Calculated properties

Calculations on a single Sr impurity in porous organosilicate glass (SiCOH) with methyl groups numbering two-thirds of the Si atoms (Fermi level in the centre of the gap) with PBEsol on r²SCAN geometries (remark: not checked against measurements; the glass is a bond-switching model) yield a lowest-energy charge state of 2 e.
Calculations on a boron substitutional on indium (B_In) in bixbyite In2O3 (B displaced from the C2 In site on relaxation, q = +2, without phonon-carrier scattering, 1×10²⁰ defects/cm³) with r²SCAN + T-matrix and Boltzmann transport (remark: this method missed its lab check on dopants that give free carriers; the defect's scattering is probably a little low) yield an average rate of phonon scattering by defects at 0.5 THz from bond-stiffness changes alone of 0.13 ns⁻¹, an average rate of phonon scattering by defects at 1 THz from bond-stiffness changes alone of 2.5 ns⁻¹, an average rate of phonon scattering by defects at 1.5 THz from bond-stiffness changes alone of 18 ns⁻¹, an average rate of phonon scattering by defects at 2 THz from bond-stiffness changes alone of 75 ns⁻¹, an average rate of phonon scattering by defects at 3 THz from bond-stiffness changes alone of 140 ns⁻¹ and an average rate of phonon scattering by defects at 4 THz from bond-stiffness changes alone of 120 ns⁻¹.
With PW6B95-D3(BJ)//ωB97X-D3(BJ), we obtain for the product complex of the gas-phase ligand exchange Ti(CH3)3Cl + Al(CH3)3 → Ti(CH3)4 + Al(CH3)2Cl (singlet) (remark: not checked against measurements) a ΔH_298 with respect to the isolated reactants of -38.5 kJ/mol.
Calculations on CH3F adsorbed on the (131) surface of C54-phase TiSi2 with mixed Si/Ti termination (lattice parameters a < b < c) with RPBE//rev-vdW-DF2 (remark: the same calculation in rev-vdW-DF2 missed its lab check) yield an adsorption energy E_ads (negative = bound) of -0.35 eV and a formation energy (gas-phase references: CH4, HF, H2) of 0.86 eV.
With PBEsol, we obtain for the band of the skeletal bend at C bonded to four Si (mixed with the motion of the slab's own bonds; symmetric Si-C stretch of C bonded to four Si; one mode per cell) at the reacting site after the step Si2H6(g) → Si2H5* + H* (at the two atoms of one dimer (bare Si and bare C)) on clean 2×1-reconstructed Si(001) surface (2.4 nm² supercell) (remark: not checked against measurements; the product may have lower forms; rough, from few k-points) a total in-plane IR intensity per cell (both components added) of 390 km/mol.
Calculations on the gas-phase pre-insertion complex of SiH2Cl2 and GeH2 leading to GeH2ClSiH2Cl (in the singlet electronic state) with r²SCAN-D4//ωB97X-D3(BJ) (remark: not checked against measurements) yield a ΔH_298 with respect to the isolated reactants of -42.3 kJ/mol.
Calculations on an ordered monolayer of the alcohol C8H18O (R-OH → RO* + ½ H2, R = octyl) on unmodified NiAl (110) surface (4.33 molecules per square nanometre, with 1 in the computational cell) with r²SCAN+rVV10 on rev-vdW-DF2 geometries (remark: not checked against measurements) yield a ΔE_rxn per molecule (vs uncoated surface + gas, negative if favourable) of -1.53 eV and a work function of the surface without the monolayer of 4.86 eV.
With PBEsol ΔSCF on r²SCAN+rVV10 geometries, we obtain for a surface Ti atom (bonded to 5 O, and to O of the adsorbate; 1.6 Å below the adsorbate-free surface's top heavy atom) beside intact adsorbed acetylacetone (enol) on surface-hydroxylated anatase TiO2(001) (4.7 OH_t/nm²) (coverage = 0.78/nm2) (remark: the real surface's full reconstruction is left out; less sure, as electrons probably drifted into a level that the hole pulls down; less sure for a transition metal in a compound) a binding energy offset of the titanium 2p3/2 photoemission peak from the substrate's own peak of 0.05 eV.
Calculations on an osmium substitutional on gallium (Os_Ga) in zincblende GaAs in F-43m (ground-state structure at each charge state q) with HSE06 yield a relaxation volume of the defect with charge +1, electron chemical potential at the VBM of -1.9 Å3, a defect relaxation volume in charge state +1 at EF = E_CBM of 16.9 Å3, a dE_f/dε_∥ ((001) biaxial strain, tension positive, charge state +1, EF = E_VBM) of 10 meV/% and a strain derivative of the defect formation energy under uniaxial tension along [110], charge state +1, Fermi level at the VBM of 5 meV/%.
Calculations on MoO2Br2(ads) → MoOBr2(ads) + O(ads) on Mo(110) at a C2H5 precoverage of 3.6 nm⁻² (1.12 nm² surface supercell) with rev-vdW-DF2 (remark: this method missed its lab check on clean surfaces' barriers; the layer rearranges into a higher form than its reference, and a lower one may exist) yield a forward activation barrier from the adsorbed reactant of 0.11 eV.
Calculations on wurtzite ZnO with Mn on 25% of the cation sites (stress-free, one quasi-random Zn36Mn12O48 cell) with HSE06 (remark: this method missed its lab check; an electronic state is unsure) yield a computed VBM–CBM gap (counting any defect levels) of 1.21 eV.
Calculations on the reaction Zr(CH3)* → Zr* + CH3* on Al-terminated D023-ZrAl3(110) with rev-vdW-DF2 (remark: this method missed its lab check; the saddle has no imaginary mode on a rigid slab) yield a forward activation barrier from the adsorbed reactant of 0.88 eV.
With ωB97M-V//ωB97X-D3(BJ), we obtain for gaseous Te(OiPr)2 (name: diisopropoxotellurium) a proportion of Te 5p character in the vertically ionised molecular orbital of 88 %, a proportion of O 2p character in the vertically ionised molecular orbital of 8 % and an rms radius of the orbital vacated by ionization without geometry relaxation of 1.7 Å.
Calculations on the carbon-carbon pair (C_O–C_O) in o-HfO2 in Pca2_1 (charge -2, at a 3-fold site of O and a 4-fold site of O, C1 symmetry, atom: the other of the defect's two C, with 1 C, 4 Hf and 1 O as neighbours) with r2SCAN yield an Einstein frequency along the stiffest axis (all other atoms fixed) of 785 cm^-1, a middle principal Einstein frequency of the atom with the rest of the lattice held fixed of 776 cm^-1 and a ν̃_E (softest axis, all other atoms fixed) of 570 cm^-1.
Calculations on a Cl atom (in ClSn; bonded to Sn) of reacted SnCl4 (split into ClSn (on Ir) and 3 × Cl (on Ir)) on Ir(111), with a quarter layer of O in fcc hollows (2×2) (coverage 0.98 per nm²) with PBEsol ΔSCF on r²SCAN+rVV10 geometries (remark: its lab check passed, but had no case like this; other products may be lower) yield a binding energy of the Cl 2p3/2 photoemission line (zero at the Fermi level, calibrated using one measured line) of 197.78 eV.
Calculations on Cr on Si's site in Si2N2O in Cmc21 (charge 0, spin 1, about C1 symmetry, nucleus: O with 1 Si at 1.63 Å and 1 Cr at 1.73 Å, 1.73 Å from the atom with the most spin) with HSE06 yield a ¹⁷O hyperfine coupling (Axx + Ayy + Azz)/3 of 3.69 MHz, a ¹⁷O anisotropic HFCC A_aniso (A∥ = A_iso + 2A_aniso) of 2.15 MHz, a CQ(¹⁷O) of -3.63 MHz, a η of 0.20, a Voronoi spin population of the atom of 0.015 electrons and a s-orbital spin population in the atom's PAW sphere of -0.001 electrons.
Calculations on the reaction MoF6 → MoF5* + F* (dissociative adsorption) on Cu(111) clean surface (surface cell area 0.88 nm²) with r²SCAN+rVV10 (remark: not checked against measurements; the path was followed in a higher electronic state) yield a product energy referenced to the separated reactants of -0.88 eV.
Calculations on an O atom (bonded to 2 In and 2 Zn; 3.91 Å from the defect) at an O vacancy with one H 2.2 Å away (charge -1; as H on metal; the missing O was bonded to 2 In and 2 Ga; the metals nearest to the vacant site are In at 1.5 Å, Zn at 1.7 Å, In at 2.3 Å, Ga at 2.8 Å and Ga at 3.7 Å) in amorphous InGaZnO_x (In/Ga/Zn molar ratio 4/2/3) with HSE06 on r²SCAN geometries (remark: such values missed their lab check; a learned potential made the glass; metals trap two of the electrons, and in HSE06 such forms are almost never as stable as charge +1) yield a C_Q(¹⁷O) of 2.74 MHz.
Calculations on the removal of one surface atom as Au(g) on S/Au(100) with 0.7 S atoms nm⁻² adsorbed on the originally clean surface (surface unit cell of 1.34 nm²) with rev-vdW-DF2//r²SCAN+rVV10 (remark: not checked against measurements; an upper bound) yield a ΔE_removal at the most favorable site found, with any ligands drawn from the surface of 3.61 eV.
Calculations on interstitial O near the interface of monoclinic ZrO2(001) on amorphous SiO2 (2.4 Å into the monoclinic ZrO2 from interface 1, bonded to 1 O at charge +2, bonded to 1 Si + 1 Zr at charge -2, Fermi level at the VBM of monoclinic ZrO2, against O2 molecules) with HSE06 (remark: one site in one model; includes a wider rearrangement of the stack; the defect moves or rebonds away from this site; not converged with the cell's size; its depth differs with its charge; not checked against measurements) yield a defect formation energy E_f for q = +2 of -3.49 eV.
Calculations on the germanium-germanium pair (Ge_Al–Ge_Al) in alpha-Al2O3 in R-3c (charge +1, spin 1/2, about C3 symmetry, nucleus: Ge with 6 O at 1.87 to 1.94 Å, part of the defect, 2.84 Å from the atom with the most spin) with r²SCAN on HSE06 geometries (remark: this charge is never the stable one) yield a nuclear quadrupole coupling constant CQ of ⁷³Ge of -6.52 MHz and a Voronoi spin population of the atom of -0.002 electrons.
Calculations on the ligand transfer F* + TiCl4 → Cl* + TiFCl3, which hands Cl to a top Al atom (originally bonded to 5 F; already with 1 Cl in place of as many F) on α-AlF3(01-12) at its fivefold site (1.92 nm² cell) with HSE06-D3(BJ)//r²SCAN+rVV10 (remark: not checked against measurements) yield a reactant adsorption energy before reaction (negative means binding) of -1.53 eV.
Calculations on a freestanding (011)-oriented Hf0.5Zr0.5O2 thin film 8 cation layers thick, cut from the ferroelectric orthorhombic Pca2_1 phase (c as the polar axis, Hf layers alternating with Zr layers, each surface carrying 3 adsorbed H2O per 37 Å²) with r²SCAN+rVV10 (remark: not checked against measurements; the bare film is only metastable; sensitive to the arrangement of H) yield a ΔIP vs. bare film (bulk VBM reference, mean of both surfaces) of 0.42 eV.
With r2SCAN, we obtain for a copper substitutional on aluminum (Cu_Al) in ScAl in Pm-3m (rich limits from the elemental reference phases or the onset of spontaneous vacancy formation, neglecting secondary compound phases) (remark: not checked against measurements) a solution energy of Cu under Sc-rich conditions, relative to bulk Cu of -0.58 eV and a solution energy of Cu under Al-rich conditions, relative to bulk Cu of 0.40 eV.